## SiC (F-43m), As on Si's site at the C core of the Lomer edge dislocation, Burgers vector 1/2⟨110⟩, line along ⟨110⟩, glide plane (001), core structure: 5/7 ring, one defect per 12.3 Å of line
r2SCAN results
remark: this method missed its lab check in Si; the crystal between the cell's cores is strongly sheared
defect–dislocation binding energy at EF = EV + 0.34 eV, positive for attraction: 0.09 eV
defect–dislocation binding energy at EF = EV + 1.66 eV, positive for attraction: 0.09 eV

## Si (Fd-3m, no. 227), Co interstitial at the 90° Shockley partial dislocation, Burgers vector 1/6⟨112⟩, line along ⟨110⟩, glide plane (111), core structure: glide set, with the single-period reconstruction, one defect per 15.4 Å of line
HSE06 on r2SCAN geometries results
remark: the same calculation in r2SCAN missed its lab check; the clean core has a lower form, which was corrected for
defect–dislocation binding energy at EF = EV + 0.1 eV, positive for attraction: 0.09 eV
defect–dislocation binding energy at EF = EV + 0.98 eV, positive for attraction: 0.52 eV

## InP (F-43m, no. 216), Ga_P substitutional defect at a 30° Shockley partial with P core, Burgers vector 1/6⟨112⟩, line along ⟨110⟩, glide plane (111), core structure: glide set, with its core atoms paired along the line, one defect per 16.7 Å of line
r2SCAN results
remark: this method missed its lab check in Si
Eb to the dislocation (q = 0, Eb > 0 attractive): 1.30 eV
Eb to the dislocation (q = -1, Eb > 0 attractive): 1.25 eV
Eb to the dislocation (q = -2, Eb > 0 attractive): 1.20 eV

## GaAs (F-43m, no. 216), Ga-site B impurity at the Lomer edge dislocation with As core, Burgers vector 1/2⟨110⟩, line along ⟨110⟩, glide plane (001), core structure: 5/7 ring, one defect per 16.0 Å of line
HSE06 on r2SCAN geometries results
remark: the same calculation in r2SCAN missed its lab check in Si; the crystal between the cell's cores is strongly sheared
Eb to the dislocation (q = 0, Eb > 0 attractive): 1.02 eV